| Crystal | Case | Method | Average Z*_Born(Ge) [e] | Average Z*_Born(Hf) [e] | Average Z*_Born(Zr) [e] | Average Z*_Born(O) [e] |
|---|---|---|---|---|---|---|
| polar orthorhombic (Pca21) Hf0.5Zr0.5O2 with Ge on 3.12% of the cation sites and uncompensated vacancies on 1.56% of the O sites | stress-free, one quasi-random Zr16Hf15GeO63 cell | r2SCAN+rVV10 | 3.02 | 5.26 | 5.32 | -2.65 |
| polar o-Hf0.5Zr0.5O2 with 6.25% of the cations replaced by Ge | (001) film, biaxial strain ε = -1%, one quasi-random cation arrangement in a Hf15Zr15Ge2O64 cell | r2SCAN+rVV10 | 4.44 | 5.24 | 5.31 | -2.61 |